Formula; Space group; Functional; Remark; Result
CsCrV2O7; P2/c; r2SCAN+DMFT at 600 K, paramagnetic; -; "largest equal-time local moment ⟨m_z²⟩^(1/2) from dynamical mean-field theory (DMFT) 3.03 Bohr magnetons; DMFT long-time local moment along one axis in the paramagnetic state, maximum over sites 2.87 Bohr magnetons; calculated energy gap of the paramagnetic state from dynamical mean-field theory 2.11 eV"
orthorhombic barium chromium fluoride (BaCrF5); P212121; PBEsol+DMFT at 600 K, paramagnetic; -; "largest equal-time local moment ⟨m_z²⟩^(1/2) from dynamical mean-field theory (DMFT) 3.01 Bohr magnetons; DMFT long-time local moment along one axis in the paramagnetic state, maximum over sites 2.93 Bohr magnetons"
rhombohedral Fe3O8; R-3m; PBEsol+DMFT at 600 K, paramagnetic; -; "largest equal-time local moment ⟨m_z²⟩^(1/2) from dynamical mean-field theory (DMFT) 4.54 Bohr magnetons; DMFT long-time local moment along one axis in the paramagnetic state, maximum over sites 4.48 Bohr magnetons; calculated energy gap of the paramagnetic state from dynamical mean-field theory 0.0 eV"
monoclinic lanthanum manganese titanium oxide (La2MnTiO6); P21/c; PBEsol+DMFT at 600 K, paramagnetic; -; "largest equal-time local moment ⟨m_z²⟩^(1/2) from dynamical mean-field theory (DMFT) 4.80 Bohr magnetons; DMFT long-time local moment along one axis in the paramagnetic state, maximum over sites 4.78 Bohr magnetons; calculated energy gap of the paramagnetic state from dynamical mean-field theory 2.43 eV"
hexagonal barium ruthenium oxide (Ba5Ru2O10); P63/mmc; PBEsol+DMFT at 600 K, paramagnetic; -; "largest equal-time local moment ⟨m_z²⟩^(1/2) from dynamical mean-field theory (DMFT) 2.60 Bohr magnetons; DMFT long-time local moment along one axis in the paramagnetic state, maximum over sites 2.26 Bohr magnetons; calculated energy gap of the paramagnetic state from dynamical mean-field theory 0.68 eV"
Dy3CoO6; Cmc21; PBEsol+DMFT at 600 K, paramagnetic; "4f moments left out; 4f levels left out"; "largest equal-time local moment ⟨m_z²⟩^(1/2) from dynamical mean-field theory (DMFT) 3.69 Bohr magnetons; DMFT long-time local moment along one axis in the paramagnetic state, maximum over sites 3.65 Bohr magnetons; calculated energy gap of the paramagnetic state from dynamical mean-field theory 2.5 eV"
perovskite NiGdO3; Pnma; r2SCAN+DMFT at 600 K, paramagnetic; -; "largest equal-time local moment ⟨m_z²⟩^(1/2) from dynamical mean-field theory (DMFT) 1.36 Bohr magnetons; DMFT long-time local moment along one axis in the paramagnetic state, maximum over sites 0.60 Bohr magnetons; calculated energy gap of the paramagnetic state from dynamical mean-field theory 0.0 eV"
tetragonal zinc nickel oxide (ZnNi2O4); I41/a; r2SCAN+DMFT at 600 K, paramagnetic; -; "largest equal-time local moment ⟨m_z²⟩^(1/2) from dynamical mean-field theory (DMFT) 1.31 Bohr magnetons; DMFT long-time local moment along one axis in the paramagnetic state, maximum over sites 0.97 Bohr magnetons"